Formula & Space group & Theory & Remark & Result \\
\hline
tetragonal VGeP & P4/nmm & PET-MAD-S 1.6 (machine-learned potential) & - & minimum optical phonon frequency ω_min at the Γ point (imaginary modes negative) 124.6 cm⁻¹ \\
tetragonal SnPtO4 & I4_1md & rSCAN & doubtful: it includes the strain energy of another functional's geometry & heat of formation -1.29 eV per atom \\
triclinic MgCdZnS3 & P1 & AM05 & - & computed minimum direct band gap 2.316 eV \\
tetragonal CuAgCdSnS4 & I-4 & GAM & - & hole conductivity effective mass (directional harmonic mean) 0.344 m_0; G_Hill 19.73 GPa; VRH-averaged elastic modulus E 51.86 GPa; C11 64.36 GPa; C12 40.81 GPa \\